Task: estimate the HSE06 on r2SCAN geometries result for an In atom (bonded to 6 O at 2.08 to 2.34 Å) (the higher in coupling of 2 such) in a-In-Ga-O (cation ratio In:Ga = 3:1) (defect-free, melt-quenched sample 4) (remark: such values missed their lab check, which had only other elements; a learned potential made the glass).
Answer: C_Q(¹¹⁵In) 165 MHz

Q: What does r2SCAN+rVV10 give for Ag_3 cluster on the clean AlN(10-10) surface (lowest in energy among the heaped or upright isomers) (remark: the heaped form may be barely stable, or a saddle)?
A: The smallest Ag-Ag separation within the cluster is 2.62 Å, the d_min(N_surf) is 2.33 Å, the Q_Bader of the cluster is -0.18 e, the Hirshfeld net spin population N↑ − N↓ of the cluster is 0.6 Bohr magnetons and the cluster adhesion energy referenced to the unrelaxed gas-phase cluster in its supported shape (positive means bound) is 3.06 eV.

Q: What does r2SCAN+rVV10//rev-vdW-DF2 give for CHNH2 adsorbed on the Rh (111) facet (remark: the same calculation in rev-vdW-DF2 missed its lab check; the slab's lower magnetic state isn't used)?
A: The formation energy relative to CH4(g), NH3(g) and H2(g) is 0.56 eV.

Task: estimate the LAK on r2SCAN geometries result for an In atom (bonded to 6 O; 3.60 Å from the defect) at an O vacancy holding two H (charge 0; as two H on metals; the missing O was bonded to 3 In and 1 Ga; nearest metals Ga at 1.9 Å, In at 2.3 Å, In at 2.4 Å, In at 2.8 Å and In at 3.6 Å) in reduced-density amorphous InGaZnO4 (ρ = 5.53 g cm⁻³) (remark: such values missed their lab check, which had only other elements; a learned potential made the glass; includes a lasting rearrangement of the glass; the sign means little, as η is near 1).
Answer: C_Q(¹¹⁵In) -213 MHz

Task: estimate the PBE0-D3(BJ)//ωB97X-D3(BJ) result for gaseous Al(SiMe3)Cl (name: chloro(trimethylsilyl)aluminium) (remark: not checked against measurements).
Answer: vertical IP 7.00 eV, adiabatic ionisation potential (AIP) for forming the rearranged cation 6.10 eV, EA_vert 0.96 eV, EA (adiabatic) 1.41 eV and E(neutral) − E(anion) at the anion's equilibrium geometry 1.75 eV

Q: What does r2SCAN+rVV10 give for the band of the Si-O stretch of OH bonded to Ga and Si (mixed with the motion of the slab's own bonds; one mode per cell) at the reacting site after the step O-H* + GaMe3 → O-GaMe2* + CH4 on α-cristobalite SiO2(101) with a single-silanol density of 4.9 nm⁻² (cell area 1.6 nm²) (remark: the product may have lower forms)?
A: The mean internuclear distance r of the bonds taking part in the stretch is 1.663 Å, the k_∥ (Cartesian, interatomic, along the bond) is 20.5 eV/Å² and the relative contribution of the named vibration to the band is 65 %.

Q: What does ωB97X-D3(BJ) give for the gas-phase reaction HfCl4 + SiH3OH → Hf(OSiH3)Cl3 + HCl (second reactant: a molecular model of a lone silanol, in its smallest model; surface modeled: silica)?
A: The length of the newly formed Hf–O bond in the first product is 1.90 Å, the first-product Mayer bond order for the newly created Hf–O bond is 1.11, the partial atomic charge (Hirshfeld) on Hf in product 1 is 0.74 e, the length of the new hydrogen–chlorine bond in the second reaction product is 1.28 Å and the BO_Mayer(H–Cl) of the new bond in product 2 is 0.99.

Q: What does r2SCAN + spin-orbit coupling give for tetragonal InPd2Y2 (space group P4/mbm, No. 127) (r²SCAN geometry)?
A: The ρ₀λ product along a (constant mean free path approximation) is 23.3 ×10⁻¹⁶ Ω m², the ρ₀λ product along c (constant mean free path approximation) is 14.7 ×10⁻¹⁶ Ω m² and the ρ·λ (constant-MFP model, with ρ taken as 3/Tr σ) is 19.5 ×10⁻¹⁶ Ω m².

Task: estimate the r2SCAN+rVV10 result for the reaction Si-CH3 + HF → Si-F + CH4 of one molecule with one Si-CH3 bond in hydrogenated amorphous silicon carbide (a-SiC:H, 42 at.% H, Si40C44H60 cell) (at one typical 1.86 Å bond of the attacked SiC4 unit, leaving-group C attached to 3 H and 1 Si, its other bonds at 107°, 113° and 114° to this one) (remark: not checked against measurements; the glass is a bond-switching model).
Answer: relative energy ΔE of the reactant complex (free gas + empty glass = 0) -0.09 eV

Task: estimate the HISS result for a substitutional Se impurity at the O site in alpha-Al2O3 (net spin 1 μB at charge +3 and 0 μB at charge +2, in a metastable form at charge +3 and +2) (remark: one charge is never the lowest (negative U); this method missed its lab check).
Answer: charge-state transition level (3+/2+) referenced to the VBM 3.11 eV and charge-state transition level (3+/2+) under the CBM 6.34 eV

Q: What does harmonic transition-state theory on rev-vdW-DF2 give for the reaction Ru(cod)(CO)* → Ru(cod)* + CO* on Ru(0001) (cod: 1,5-cyclooctadiene) (remark: this method missed its lab check on barriers; an earlier saddle may be higher)?
A: The base-10 logarithm of the forward reaction rate constant in s⁻¹ at 200 °C is 10.3, the base-10 logarithm of the forward reaction rate constant in s⁻¹ at 300 °C is 10.7, the base-10 logarithm of the forward reaction rate constant in s⁻¹ at 400 °C is 11.0 and the log10 of the reverse rate coefficient in s⁻¹ per surface site at 300 °C, for unit coverages of the reacting species is 10.8.

Task: estimate the r2SCAN-D4//ωB97X-D3(BJ) result for the reaction Ir(acac) + SiH2Cl2 → Ir(SiH2Cl)(acac)Cl in the gas phase (acac: acetylacetonate) (remark: the same calculation in ωB97M-V missed its lab check on activation energies).
Answer: activation enthalpy at 298 K relative to the separated reactants on the singlet surface -93.4 kJ/mol

Task: estimate the r2SCAN+rVV10 result for AlMe2(OiPr) adsorbed on bare rutile SnO2(110) (coverage 0.78 per nm², intact) (remark: the gap nearly closes, so it's sensitive to the cell and method; at best metastable, as a reacted form is lower in r2SCAN+rVV10).
Answer: total Bader charge summed over the adsorbate atoms, net of nuclear charge 0.20 e and adsorption-induced change in vacuum level, ΔE_vac -0.38 eV

Task: estimate the rev-vdW-DF2 result for Ta(NH2)I* decomposition to TaI* and NH2* over the N-terminated (10-11) facet of epsilon-TaN.
Answer: Ta-N bond length in the transition state (breaking bond) 3.13 Å, imaginary frequency of the transition state (magnitude, rigid slab) 114 cm⁻¹, net QTAIM charge on the adsorbate in the transition state 0.21 e and zero-point vibrational energy correction to the forward reaction barrier -0.03 eV

Q: What does B2GP-PLYP-D3(BJ)//ωB97X-D3(BJ) give for the gas-phase dissociative electron attachment e⁻ + ZnMe(iBu) → ZnMe + iBu⁻ (remark: not checked against measurements)?
A: The thermodynamic threshold (T = 0 K) is 2.95 eV.

Task: estimate the r²SCAN result for a freestanding 0.76 nm (110) film of cubic Cu (space group Fm-3m, No. 225) (6 layers of atoms, upper face decorated with ordered oxygen adatoms at an areal density of 5.5 nm⁻²).
Answer: density of states at the Fermi energy per conductor atom 0.446 states/(eV atom)